formula & space group & system & functional & mean distance from S to 3 Ge neighbours (for the defect's S, 64-site cell, one k-point) [Å] \\
\hline
diamond-cubic Ge & Fd-3m & As on Ge's site next to S on Ge's site, at the measured lattice, charge +1, C3v symmetry & RPBE & 2.388 \\